{"compound": "Ba4SbBiO", "space_group": "I4mm", "method": "DFT (PBEsol)", "wavenumber of the lowest-lying optical phonon at the Brillouin zone centre (negative if imaginary) [cm^-1]": 45.48}
{"compound": "CaPtGe", "space_group": "P63/mmc", "method": "r2SCAN+SOC", "DOS within ~0.2 eV of EF [states/eV per atom]": 0.538}
{"compound": "ScAgTe2", "space_group": "R3m", "method": "DFT (PBEsol)", "ΔHf [eV per atom]": -0.76}
{"compound": "Ba2SrRuO6", "space_group": "I4/m", "system": "-1% biaxial strain in the (001) plane", "method": "r2SCAN meta-GGA", "remark": "not the ground state", "volume [Å3/atom]": 15.3}
{"compound": "indium bismuth telluride (InBiTe2)", "space_group": "R-3m, No. 166", "method": "rev-vdW-DF2", "ΔHf [eV per atom]": -0.28}
{"compound": "Pt2Pd2Mg", "space_group": "Immm", "system": "on the lattice of Pt2Pd2Zn", "method": "PET-OMat-S (machine-learned potential)", "wavenumber of the lowest-lying optical phonon at the Brillouin zone centre (negative if imaginary) [cm^-1]": 65.91}
{"compound": "Al4N3As", "space_group": "Pmm2, No. 25", "method": "MS0", "DOS within ~0.2 eV of EF [states/eV per atom]": 0.098}
{"compound": "MoN", "space_group": "R3m", "method": "HSE06 hybrid DFT", "theoretical band gap Eg [eV]": 0.00, "expt.": "MoN (hexagonal, ordered, P63mc): band gap 0 eV (a metal, no gap)"}
{"compound": "ordered BeZnS1.5Se0.5", "space_group": "Pm, No. 6", "method": "AM05", "directional harmonic mean hole mass ⟨1/mh*⟩⁻¹ [m_0]": 0.492}
{"compound": "Al3GaS6", "space_group": "P1", "method": "WC", "directional harmonic mean hole mass ⟨1/mh*⟩⁻¹ [m_0]": 1.381, "energy of mixing ΔE_mix (reference states: Ga2S3 and Al2S3, both in space group Cc) [meV/atom]": 1.718}
{"compound": "Sc-Pt-Ni compound ScPtNi2", "space_group": "P4/mmm, No. 123", "system": "at 10 GPa", "method": "MACE-MPA-0 (machine-learned potential)", "remark": "without LO-TO splitting", "highest Γ-point phonon frequency [cm^-1]": 276}
{"compound": "iron sulfide (Fe3S4)", "space_group": "Fd-3m, No. 227", "method": "DFT (PBEsol)", "remark": "doubtful", "DOS within ~0.4 eV of EF [states/eV per atom]": 0.944, "near-EF spin polarization [%]": -34.50, "max. atomic spin moment ms [Bohr magnetons]": 1.452}